r²SCAN predicts that a neutral Pd interstitial in CaYPd5Si2 (P4/mmm) (36-atom cell) has a largest displacement magnitude among host-lattice atoms of 0.427 Å.

r²SCAN gives the neutral palladium self-interstitial (Pd_i) in Pd4SrSi2 (P4_2/mnm, No. 136) (28-atom host supercell) a largest displacement magnitude among host-lattice atoms of 0.542 Å.